First-principles data

With LDA, we obtain for Ta5Al3 in Cmmm a density of states within about 0.4 eV of the Fermi level of 0.624 states/eV per atom.
Calculations on a two-dimensional crystal of Ni₅AsTe₂ in I4/mmm, #139 (thickness of 2 layers) with rev-vdW-DF2 yield a density of states within about 0.2 eV of the Fermi level of 0.753 states/eV per atom.
With HLE16, we obtain for HfFe₂PbO₆ in Amm2, #38 (remark: not the ground state) a largest spin moment on one atom of 3.920 μB.
Calculations on substitutional Cl on the P site in Fe₄MnB₂P in Fmmm, #69 (site fraction 1/4) with PBEsol yield a substitution energy of 4.12 eV.
Calculations on the (11-20) surface of Mg2Cd3S3Te2 in R3m (8.5 Å film) with r2SCAN+D3(BJ) yield a surface energy of 0.44 J/m².
With HSE06, we obtain for the neutral Fe vacancy in AuPd₂Fe in P4/mmm, #123 (32-atom supercell) a net spin moment of the cell of 29.39 μB and a largest spin moment on one atom of 3.756 μB.
Calculations on the (100) surface of LaPdNiGe2 in P4/nmm (4.2 Å film) with SOGGA yield a surface energy of 1.46 J/m².
With HSE06, we obtain for Ge substituting for Sn in Cu3Sn in P63/mmc (1 in 6) a substitution energy of 0.22 eV.
With r2SCAN+rVV10, we obtain for a two-dimensional crystal of h-boron nitride in P6₃/mmc, #194 (thickness of 5 layers) an ionization potential of 6.09 eV.
Calculations on Pt2Pd2Ni5 in C2/m with HSE06 (remark: doubtful: it includes the strain energy of another functional's geometry) yield a formation energy of -0.26 eV per atom.
Calculations on the neutral Nb vacancy (next to 1 Al and 13 Nb) in AlNb₈ in Fmmm, #69 (36-atom supercell) with HSE12s yield a density of states within about 0.4 eV of the Fermi level of 0.887 states/eV per atom.
With r2SCAN+D3(BJ), we obtain for PtVS₂Se₂ in C2/m, #12 a formation energy of -0.72 eV per atom.
Calculations on the neutral Rh vacancy (next to 4 Ga and 4 Sc) in Ga₃Rh₄Sc in Pmmm, #47 (32-atom supercell) with PBEsol yield a density of states within about 0.4 eV of the Fermi level of 0.352 states/eV per atom.
With HSE06, we obtain for substitutional Sc on the Ti site in tetragonal perovskite barium titanate (site fraction 1/8) (remark: doubtful: it includes the strain energy of another functional's geometry) a substitution energy of 2.05 eV.
With PBEsol, we obtain for substitutional Al on the Mo site (6-fold site) in Mo₃B₂ in P4/mbm, #127 (site fraction 1/18) a substitution energy of 0.96 eV.
Calculations on the (101) surface of W2Co in I4/mcm (3.7 Å film) with r²SCAN yield a mean distance to the nearest neighbour of 2.434 Å, a distance between the film's outermost nuclei of 2.038 Å and a shortest distance between two atoms of 2.393 Å.
With r2SCAN+D3(BJ)-ATM, we obtain for a (10-11) slab of aluminum diboride (AlB₂) in P6/mmm, #191 (18.3-Å-thick slab) a density of states within about 0.2 eV of the Fermi level of 0.089 states/eV per atom.
With r²SCAN, we obtain for a neutral Sb vacancy (site 1 of 3) in In2GaAl3Sb6 in P1 (36-atom cell) a mean outward shift of the defect site's first shell of neighbours of -0.329 Å and a largest shift of a host atom of 1.099 Å.
Calculations on Hf3Zr3NbN8 in R-3m with optB86b-vdW yield a density of states within about 0.4 eV of the Fermi level of 0.311 states/eV per atom.
With N12, we obtain for substitutional Ti on the Hf site (10-fold site) in Hf₃Te₂ in I4/mmm, #139 (Ti doping level: 6.67%) a density of states within about 0.4 eV of the Fermi level of 0.629 states/eV per atom.
Calculations on InSrBa₂ in I-4, #82 with r²SCAN yield a density of states within about 0.4 eV of the Fermi level of 1.167 states/eV per atom.
Calculations on substitutional B on the C site in Sc₄GeC₂Bi in P-6m2, #187 (site fraction 1/8) with LDA (remark: doubtful: the cells may differ in a second way, such as a distortion that only some of them made, so their differences needn't come from the stated change) yield a density of states within about 0.4 eV of the Fermi level of 0.375 states/eV per atom.
With r²SCAN, we obtain for a (110) slab of Y₂Mg in P4/mmm, #123 (5.2-Å-thick slab) a surface energy of 0.96 J/m².
Calculations on substitutional Cl on the Se site (site 2 of 3) in GaMnLa₃Se₇ in P6₃, #173 (site fraction 1/28) with r²SCAN (remark: not the ground state) yield a net spin moment of the cell of 19 μB and a largest spin moment on one atom of 4.436 μB.